Formula, System, Theory, Remark, Result
dissociation of adsorbed HCHO into adsorbed CH₂ and O on Ir(111), -, harmonic transition-state theory on r2SCAN+rVV10//rev-vdW-DF2, the same calculation in rev-vdW-DF2 missed its lab check on barriers, "lg(k_fwd/s⁻¹) at 200 °C 2.9; lg(k_fwd/s⁻¹) at 300 °C 4.8; lg(k_fwd/s⁻¹) at 400 °C 6.1; log10 of the reverse rate coefficient in s⁻¹ per surface site at 300 °C, for unit coverages of the reacting species 2.0; log10 of the reactive sticking probability at 300 °C -1.8"
surface reaction SiCl₂_ads → SiCl_ads + Cl_ads on Rh(111) with 7.9 × 10¹⁴ cm⁻² of preadsorbed CO, surface cell area 1.01 nm², harmonic transition-state theory on RPBE//rev-vdW-DF2, -, "lg(k_fwd/s⁻¹) at 200 °C 7.2; lg(k_fwd/s⁻¹) at 300 °C 8.2; lg(k_fwd/s⁻¹) at 400 °C 8.9; log10 of the reverse rate coefficient in s⁻¹ per surface site at 300 °C, for unit coverages of the reacting species 7.8"
dissociation of adsorbed AlHF₂ into adsorbed AlHF and F on the Al/Ir-terminated IrAl(110) surface, -, harmonic transition-state theory on RPBE//rev-vdW-DF2, a bond is so stretched that an adsorbate may be little more than its pieces; the saddle has no imaginary mode on a rigid slab, "lg(k_fwd/s⁻¹) at 200 °C 0.2; lg(k_fwd/s⁻¹) at 300 °C 2.5; lg(k_fwd/s⁻¹) at 400 °C 4.0; log10 of the reverse rate coefficient in s⁻¹ per surface site at 300 °C, for unit coverages of the reacting species 9.2"
dissociation of adsorbed CH₃C(CH)OH into adsorbed CH₃C(C)OH and H on Ru(0001), -, harmonic transition-state theory on r2SCAN+rVV10//rev-vdW-DF2, the same calculation in rev-vdW-DF2 missed its lab check on barriers, "lg(k_fwd/s⁻¹) at 200 °C 11.7; lg(k_fwd/s⁻¹) at 300 °C 12.1; lg(k_fwd/s⁻¹) at 400 °C 12.4; log10 of the reverse rate coefficient in s⁻¹ per surface site at 300 °C, for unit coverages of the reacting species 6.7"
the reaction SiH3CH3* → SiH2CH3* + H* on Si-terminated C54-TiSi2(111), -, harmonic transition-state theory on optB88-vdW//rev-vdW-DF2, "the same calculation in rev-vdW-DF2 missed its lab check on barriers; only an estimate, as no saddle converged", "lg(k_fwd/s⁻¹) at 200 °C 11.2; lg(k_fwd/s⁻¹) at 300 °C 11.3; lg(k_fwd/s⁻¹) at 400 °C 11.4; log10 of the reverse rate coefficient in s⁻¹ per surface site at 300 °C, for unit coverages of the reacting species 9.1; log10 of the reactive sticking probability at 300 °C -1.0"
the reaction MoO(OH)Br2* + H* → MoOBr2* + H2O* on Mo(110), -, harmonic transition-state theory on r2SCAN+rVV10//rev-vdW-DF2, "the same calculation in rev-vdW-DF2 missed its lab check on barriers; only an estimate, as no saddle converged; further bonds break past the saddle", "log10(k_f/s⁻¹) at 200 °C, per site at unit coverages -3.2; log10(k_f/s⁻¹) at 300 °C, per site at unit coverages -0.4; log10(k_f/s⁻¹) at 400 °C, per site at unit coverages 1.6; log10 of the reverse rate coefficient in s⁻¹ per surface site at 300 °C, for unit coverages of the reacting species 11.7"
decomposition of adsorbed Mo(OH)Cl₄ to adsorbed MoOCl₄ and adsorbed H on the silicon-terminated (10-11) face of hexagonal MoSi₂, -, harmonic transition-state theory on RPBE//rev-vdW-DF2, the surface itself rearranges, "lg(k_fwd/s⁻¹) at 200 °C 5.5; lg(k_fwd/s⁻¹) at 300 °C 6.8; lg(k_fwd/s⁻¹) at 400 °C 7.8; log10 of the reverse rate coefficient in s⁻¹ per surface site at 300 °C, for unit coverages of the reacting species 2.0"
reaction Ru(dmbd)* → Ru* + dmbd* on Al-terminated RuAl(100), "dmbd: 2,3-dimethylbutadiene", harmonic transition-state theory on RPBE//rev-vdW-DF2, DFT didn't follow the whole path, "lg(k_fwd/s⁻¹) at 200 °C -3.1; lg(k_fwd/s⁻¹) at 300 °C -0.5; lg(k_fwd/s⁻¹) at 400 °C 1.3; log10 of the reverse rate coefficient in s⁻¹ per surface site at 300 °C, for unit coverages of the reacting species 5.7"
the reaction Si(CH3)(N(C(CH3)(NCH3))(CH3))* → Me-amd* + SiCH3* on Cu(111), "Me-amd: N,N'-dimethylacetamidinate", harmonic transition-state theory on r2SCAN+rVV10//rev-vdW-DF2, the same calculation in rev-vdW-DF2 missed its lab check on barriers, "lg(k_fwd/s⁻¹) at 200 °C 8.2; lg(k_fwd/s⁻¹) at 300 °C 8.9; lg(k_fwd/s⁻¹) at 400 °C 9.4; log10 of the reverse rate coefficient in s⁻¹ per surface site at 300 °C, for unit coverages of the reacting species 9.4"
the reaction Pt(MeCp)(CH3)3* → Pt(MeCp)(CH3)2* + CH3* on Si-terminated PtSi(011) (axes b < a < c) precovered with 3.8 N(CH3)2 per nm², 1.58 nm² cell, harmonic transition-state theory on r2SCAN+rVV10//rev-vdW-DF2, "the same calculation in rev-vdW-DF2 missed its lab check on clean surfaces' barriers; may be too fast, as any rise to the separated fragments isn't counted", "lg(k_fwd/s⁻¹) at 200 °C 7.4; lg(k_fwd/s⁻¹) at 300 °C 8.3; lg(k_fwd/s⁻¹) at 400 °C 8.9; log10 of the reactive sticking coefficient at 300 °C, neglecting site blocking by the layer -5.1"
reaction Ta((CH3)3CN)(CH3NCH2)(N(CH3)2)2* → Ta((CH3)3CN)(N(CH3)2)2* + CH3NCH2* on Al-terminated Al3Ta(110), -, harmonic transition-state theory on r2SCAN+rVV10//rev-vdW-DF2, the same calculation in rev-vdW-DF2 missed its lab check on barriers; the saddle has no imaginary mode on a rigid slab, "lg(k_fwd/s⁻¹) at 200 °C 0.8; lg(k_fwd/s⁻¹) at 300 °C 3.2; lg(k_fwd/s⁻¹) at 400 °C 4.8; log10 of the reverse rate coefficient in s⁻¹ per surface site at 300 °C, for unit coverages of the reacting species 4.4"
reaction Mo((CH3)3CN)2(N(CH3)2)(NH)* → Mo((CH3)3CN)2(NH)* + N(CH3)2* on Mo/N-terminated β-Mo2N(001), -, harmonic transition-state theory on RPBE//rev-vdW-DF2, the program warned about an electronic state, "lg(k_fwd/s⁻¹) at 200 °C 5.9; lg(k_fwd/s⁻¹) at 300 °C 7.2; lg(k_fwd/s⁻¹) at 400 °C 8.1; log10 of the reverse rate coefficient in s⁻¹ per surface site at 300 °C, for unit coverages of the reacting species 6.1"